* rhombohedral H3SCl [R3m, no. 160]: r2SCAN+D4 density 1.73 g/cm³, energy above competing phases -7 meV/atom
* monoclinic Li4Ti3O8 [C2, no. 5]: r2SCAN meta-GGA density 3.52 g/cm³, energy above competing phases 41 meV/atom